## adsorbed NO on the Al/Sc-terminated (111) surface of Al$_3$Sc, A = 1.16 nm²
RPBE//rev-vdW-DF2 results
remark: not checked against measurements
adsorption energy per adsorbate averaged over the adlayer, 0.9 per square nanometre, negative if bound: -2.42 eV
adsorption energy per adsorbate averaged over the adlayer, 3.4 per square nanometre, negative if bound: -2.46 eV

## F-43m 3C-SiC with Te impurities filling 6.25% of the Si sites (N_Te = 3.0×10²¹ cm⁻³), periodically doped with neutral impurities, r2SCAN cell parameters from before doping, excluding SOC
HSE06 on r²SCAN geometries results
remark: not checked against measurements
VBM energy of the doped crystal relative to the pristine VBM, after alignment at the host cores: -0.209 eV
spectral weight P$_{Km}$(k) of the valence band edge state: 97 %
projection of the VBM state onto Te: 1.9 %
change in CBM energy due to doping, with the host atom cores as reference: -0.491 eV
unfolded spectral weight of the conduction band minimum: 97 %
Te share of the CB edge: 18 %

## COOH(ads) on NbSi$_2$(10$\bar{1}$2) with Si termination
RPBE//rev-vdW-DF2 results
remark: the same calculation in rev-vdW-DF2 missed its lab check
energy of formation from H$_2$O(g), CH$_4$(g) and H$_2$(g): 2.09 eV

## gas-phase dissociation Zr(allyl)Cl3⁺ → Zr(allyl)Cl2 + Cl⁺
ωB97M-V//ωB97X-D3(BJ) results
remark: not checked against measurements
fragmentation energy at 0 K: 8.93 eV

## thermal ALD of NiSi on Ni/Si-terminated NiSi(111) from Ni(iPr-amd)2, then SiH4, then H2, doses: 10 Pa for 2 s then 100 Pa for 10 s then 100 Pa for 10 s, with 5 s purges, iPr-amd: N,N'-diisopropylacetamidinate
a mean-field microkinetic model on RPBE//rev-vdW-DF2 (worse than guessing on published processes) results
remark: this model missed its lab check; growth from the precursor alone may be false; the precursor already loosens a ligand as it lands; the model has no sink for the precursor's carbon, so any that stays limits growth; no growth of NiSi; that may be false, as this functional puts deposition too far uphill; not yet steady
net areal density of Ni atoms added per cycle at 200 °C: 0.0090 atoms/nm²
net areal density of Si atoms added per cycle at 200 °C: 0.011 atoms/nm²
net areal density of Ni atoms added per cycle at 300 °C: 0.00 atoms/nm²
net areal density of Si atoms added per cycle at 300 °C: 0.044 atoms/nm²

## Ti dopant on the Zn sublattice at the (21$\bar{3}$0)-plane 180° domain wall in wurtzite ZnO, kinked IDB*, kink spacing 2½ cells, migrating by kink motion, charge state +2, one defect per 89 Å² of wall
HSE06 on r²SCAN+rVV10 geometries results
remark: not checked against measurements; uncorrected for its images' field, which can attract the wall
E$_b$ to the domain wall (positive if attractive): 0.147 eV
unsigned energy difference of the defect between the two domains: 0.001 eV

## non-crystalline InGaZnO$_4$ formed by cooling at 3 kelvin per picosecond, O atom (bonded to 2 In, 1 Ga and 1 Zn; 3.86 Å from the defect) (the lower in coupling of 2 such) at interstitial H (charge +1; as a hydroxyl; nearest metals Ga at 2.3 Å, Ga at 2.4 Å, In at 2.6 Å, Ga at 3.0 Å and Ga at 3.0 Å)
HSE06 on r²SCAN geometries results
remark: such values missed their lab check; a learned potential made the glass
nuclear quadrupole coupling constant C_Q of ¹⁷O: -2.78 MHz

## an O vacancy with added Cl near the interface of orthorhombic Hf0.5Zr0.5O2(100) on amorphous SiO2, 0.7 Å into the orthorhombic Hf0.5Zr0.5O2 from interface 1
r2SCAN results
remark: one site in one model; shallow levels aren't counted
most stable charge state for E$_F$ at the valence band maximum of orthorhombic Hf$_{0.5}$Zr$_{0.5}$O$_2$: 1 e
thermodynamically stable charge state at E$_F$ = E$_{CBM}$ of orthorhombic Hf$_{0.5}$Zr$_{0.5}$O$_2$: 0.00 e

## wurtzite GaN with 8.33% Lu on the cation sublattice, (0001) film, -1% biaxial strain, Ga$_{44}$Lu$_4$N$_{48}$ SQS cell, homogeneous polarization switching via the h-BN-like structure
r²SCAN+rVV10 results
mean anion displacement relative to the cations: 1.301 Å
effective charge of an anion over its travel: -2.94 e

## bilayer of α-In2Se3-type Ga2Se3 (fourfold side down) on α-In2Se3-type Ga2Se3 (fourfold side up) midway between AcBbA BcCaB and AcBbA CaAbC stacking, anion positions in capital letters, lowest atomic plane first
HSE06-D3(BJ) on r²SCAN+rVV10 geometries results
remark: not checked against measurements; sensitive to the layer spacing, which this method didn't relax
relative energy (AcBbA BcCaB stacking taken as zero): 23.93 meV per unit cell

## reaction Ru(tmm)(CO)3* → Ru(tmm)(CO)2* + CO* on Ru(0001) precovered with 10.1 O per nm², 1.59 nm² cell, tmm: trimethylenemethane
rev-vdW-DF2 results
Ru-C separation at the saddle point for the dissociating bond: 2.72 Å
ν$_{imag}$ of the transition state (magnitude, slab frozen): 101 1/cm
net charge on the adsorbate at the saddle point (Bader partitioning): -0.06 e
ZPVE correction to the forward barrier height: -0.01 eV

## LuAgSn (P$\bar{6}$2m), at the r2SCAN equilibrium geometry
r²SCAN + Boltzmann transport with a constant mean free path results
remark: not checked against measurements
three-axis average of the transverse orbital MR at a field-mean free path product of 100 T nm: 1.4 %
three-axis average of the transverse orbital MR at a field-mean free path product of 1000 T nm: 74 %
ordinary (orbital) longitudinal magnetoresistance averaged over three axes at a field–mean-free-path product of 100 T nm: 0.40 %
ordinary (orbital) longitudinal magnetoresistance averaged over three axes at a field–mean-free-path product of 1000 T nm: 11 %